According to HSE06 hybrid DFT, SrRu2GeP (space group I4mm) has a density of states within about 0.4 eV of the Fermi energy of 0.335 states/eV per atom.
According to r2SCAN+SOC, WPd7 (space group I4/mmm) has a density of states within about 0.4 eV of the Fermi energy of 0.748 states/eV per atom.